{"formula": "gas-phase dissociation SnF4(OMe2)⁺ (in loosely held pieces) → SnF3(OMe2)⁺ + F", "xc": "ωB97M-V//ωB97X-D3(BJ)", "remark": "not checked against measurements", "dissociation energy at 0 K [eV]": 2.08}
{"formula": "hydroxylated α-Al2O3(0001), with 15.3 bridging OH per nm²", "case": "reaction O-H* + Hf(NEt2)4 → O-Hf(NEt2)3* + HNEt2 (first ligand exchange), 1.37 nm² cell", "xc": "r²SCAN+rVV10", "remark": "not checked against measurements; includes a rearrangement after desorption; other bonds change too", "desorption energy of the gaseous product [eV]": -1.06}
{"formula": "single Au atom adsorbed on the Se side of free-standing 2H Janus MoSSe monolayer", "xc": "rev-vdW-DF2", "remark": "not checked against measurements", "formation energy when neutral (from fcc Au) [eV]": 2.46}
{"formula": "water molecule taken up intact or as two OH groups by an amorphous oxide of indium, gallium and zinc in the atomic ratio 2:1:3", "case": "at a site beside a void where it rests at charge 0 as two hydroxyls, with O bonded to Ga at 2.02 Å, In at 2.12 Å, and O bonded to Ga at 1.89 Å, Zn at 2.06 Å, In at 2.43 Å, Fermi level at the conduction band minimum, against water vapour", "xc": "DD-PBE0", "remark": "a learned potential made the glass; not checked against measurements, and a related check on crystals missed; without dispersion; one site in one model", "formation energy (charge 0) [eV]": -0.89}
{"formula": "bare Ru(0001)", "case": "reaction Ru(tmm)(CO)3 → C7H5O3Ru* + H* (by C-H scission; Ru(tmm)(CO)3 = tricarbonyl(trimethylenemethane)ruthenium) at a full inhibitor layer of hexanethiol (bound by HexSH → C6H13S* + ½ H2; 5.7 per nm²), 1.57 nm² cell", "xc": "rev-vdW-DF2//r²SCAN+rVV10", "remark": "not checked against measurements; from a constrained structure, not a true saddle; the inhibitors move aside, over an unknown barrier", "transition-state energy (relative to the separated reactants) [eV]": 3.97, "activation barrier (from the adsorbed state) [eV]": 4.22, "shift of the transition-state energy by the inhibitor (inhibited less uninhibited surface, each at its best site) [eV]": 7.00}
{"formula": "polar orthorhombic (Pca21) HfO2 with Ca on 9.38% of the cation sites and compensating vacancies on 4.69% of the O sites", "case": "stress-free, one quasi-random Hf29Ca3O61 cell", "xc": "r²SCAN+rVV10", "remark": "the polar phase is strongly distorted; a more distorted form of the stress-free polar phase is lower", "effective coordination number of Ca": 6.6, "mean bond length of Ca [Å]": 2.339, "effective coordination number of Hf": 6.5, "mean bond length of Hf [Å]": 2.123, "effective coordination number of O": 3.4, "mean bond length of O [Å]": 2.133}
{"formula": "amorphous In-Zn-O with In:Zn = 1:2", "case": "O atom (neighbours Zn at 1.95 Å (which has 4 O), In at 2.02 Å (5 O), In at 2.04 Å (4 O); 2.39 Å from the defect) at an O vacancy (charge +2; the missing O was bonded to 3 In and 1 Zn; nearest metals In at 2.3 Å, Zn at 2.5 Å, In at 2.7 Å, In at 3.2 Å and In at 3.3 Å)", "xc": "r²SCAN ΔSCF", "remark": "not checked against measurements; a learned potential made the glass; without the cell's charged background, about 0.2 eV higher per unit of positive charge", "core-level O 1s binding-energy shift (relative to its element's mean in the defect-free film) [eV]": 0.27}
{"formula": "sphalerite zinc monoselenide", "case": "Hf_Zn", "xc": "DD-RSH-CAM", "highest stable charge [e]": 2, "lowest stable charge [e]": 0.00}
{"formula": "the aqueous cleavage of the Ga-P bond of Ga(OH)2(H2O)-PH2 (a cluster model of GaP) by acetic acid", "case": "3 further explicit waters, etchant at 1 mol/L, a path on which the metal first binds the new group", "xc": "r²SCAN-D4/SMD//B3LYP-D4", "remark": "this method missed its lab check; the metal has fewer neighbors than in many solids, so may react far more easily than its film; the metal may hold too few waters; ωB97M-V's barriers on metals are below measured ones", "Gibbs energy barrier at 25 °C (largest rise from the reactants or any minimum reached first) [kJ/mol]": 56.5, "log10 of the Eyring rate per bond in s⁻¹ (25 °C, 1 mol/L of etchant)": 2.9}
{"formula": "N at the bcc Mo Σ3(110) twist grain boundary", "case": "1 solute atom per 0.84 nm²", "xc": "r²SCAN", "remark": "only its sign was checked against measurements", "Rice-Wang change in the work of separation per solute atom (negative if embrittling) (solute at its most stable site on either fracture surface) [eV]": -1.11, "change in the work of separation per area (solute at its most stable site on either fracture surface) [J/m²]": -0.21}
{"formula": "gaseous Al(N(CH3)2)Br2", "xc": "PBE0-D3(BJ)", "Al-Br distance (centre to ligand) [Å]": 2.24, "Al-N distance (centre to ligand) [Å]": 1.754, "intrinsic atomic orbital charge on the central Al [e]": 0.94, "Bader charge on the central Al [e]": 2.35}
{"formula": "single Cu adatom on uncoated RuO2(110)", "xc": "transition-state theory on r²SCAN+rVV10 with rev-vdW-DF2's prefactor", "remark": "this method missed its lab check on barriers; the slab's magnetism may be an artefact", "rate per path of hopping in the easiest direction (25 °C) [s⁻¹]": 5.1e+08, "rate per path of hopping in the easiest direction (100 °C) [s⁻¹]": 2.8e+09, "rate per path of hopping in the easiest direction (250 °C) [s⁻¹]": 2e+10, "rate per path of hopping in the easiest direction (400 °C) [s⁻¹]": 6e+10}